DD-r2SCANH with spin-orbit coupling gives orthorhombic CsCu5S3 a DD-r²SCANH direct–fundamental gap difference Eg,dir − Eg of 0.03 eV.